DFT results

Task: estimate the ωB97X-D3(BJ) result for gaseous IrBr(CO)3⁺ (doublet, cation of: bromotricarbonyliridium).
Answer: lowest Hirshfeld spin population on one carbonyl ligand 0.00 and highest Hirshfeld spin population on one carbonyl ligand 0.04

Task: estimate the ωB97X-D3(BJ) result for gaseous Mo(C6H6)(CO)3⁻ (doublet, anion of: (benzene)tricarbonylmolybdenum).
Answer: lowest Hirshfeld spin population on one carbonyl ligand 0.01 and highest Hirshfeld spin population on one carbonyl ligand 0.03

Task: estimate the ωB97X-D3(BJ) result for gaseous MnI(CO)5⁺ (doublet, cation of: pentacarbonyliodomanganese).
Answer: lowest Hirshfeld spin population on one carbonyl ligand -0.01 and highest Hirshfeld spin population on one carbonyl ligand 0.01